First-principles data

We ran r2SCAN on tetragonal La4NiTi2N7 (I4mm) and found that its heat of formation is -1.49 eV per atom. When orthorhombic Ta3N2 (Pmn21) is calculated with r2SCAN, the volume is 12.3 Å3/atom. We ran r²SCAN+U on orthorhombic BeNiScO4 (Pnma) (remark: the magnetic order is undecided) and found that its site magnetic moment (max.) is 0.97 Bohr magnetons, its μ_0M_s is 0.17 T and its energy of the lowest non-ferromagnetic order relative to the ferromagnetic state is 1.8 meV per magnetic atom. We ran HSE06 on monoclinic Ag4CdFe2HfO8 (C2/m) and found that its theoretical band gap Eg is 2.55 eV. We ran r²SCAN+rVV10 on monoclinic Mn2VTe5 (C2) and found that its magnetic moment is 1.38 μ_B/atom. We ran r²SCAN+U+rVV10 on BiCoGeO5 (P-1) and found that its magnetic moment is 0.00 μ_B/atom. When orthorhombic BiPtTiO6 (P21212) is calculated with r²SCAN+rVV10, the D_calc is 8.72 g/cm³, the decomposition energy (negative if stable) is 88 meV per atom and the energy of cohesion is 5.12 eV per atom. We ran r²SCAN, harmonic on tetragonal BiOF (I-4) and found that its r2SCAN frequency of the lowest optical mode at Γ (negative values denote imaginary frequencies) is 58 cm⁻¹, its max. phonon frequency at q = 0 (r2SCAN, without NAC) is 521 cm⁻¹, its ω_min at cell-doubling q-points (r2SCAN, negative if imaginary) is 14 cm⁻¹, its r²SCAN minimum phonon frequency (negative if imaginary, otherwise set to 0) is 0 cm⁻¹, its r²SCAN maximum phonon frequency ω_max is 547 cm⁻¹ and its first moment of the normalized r2SCAN phonon density of states is 231 cm⁻¹. When tetragonal Li2BeTiO4 (I-4) is calculated with r2SCAN, the bulk elastic modulus is 101 GPa. We ran diffusion Monte Carlo on cohesion (with LDA's fixed nodes) on monoclinic SrCd2Te2O7 (C2) and found that its DMC atomization energy per atom is 3.74 eV per atom. We ran r2SCAN on AlPO4 (I41/amd) and found that its magnetic moment is 0.00 μ_B/atom. When tetragonal VFe4Si2 (P42/mnm) is calculated with r2SCAN, the site magnetic moment (max.) is 2.27 Bohr magnetons, the μ_0M_s is 1.23 T, the abs((N_↑ − N_↓)/(N_↑ + N_↓)) at EF is 16 % and the energy of the lowest non-ferromagnetic order relative to the ferromagnetic state is 17 meV per magnetic atom. We ran r²SCAN, by a search for non-collinear orders on trigonal Mg2Fe2O5 (P-3m1) and found that its total magnetization from a noncollinear calculation is 0.00 μB per formula unit. We ran r2SCAN on triclinic AgTiNbO5 (P-1) and found that its D_calc is 5.39 g/cm³, its decomposition energy (negative if stable) is 5 meV per atom and its energy of cohesion is 6.08 eV per atom. When rhombohedral CdNi3XeO8 (R-3m) (start: HSE06) is calculated with G0W0@HSE06, the QP energy gap Eg from HSE06-based G0W0 is 3.34 eV, the smallest same-spin direct gap from G0W0 on top of HSE06 is 3.35 eV, the splitting between majority- and minority-spin conduction band edges in HSE06-based G0W0 is 0.00 eV and the VBM spin splitting (G0W0, HSE06 starting point) is 0.00 eV. We ran r2SCAN on LiAg2VO4 (Pna21) and found that its volume is 13.1 Å3/atom.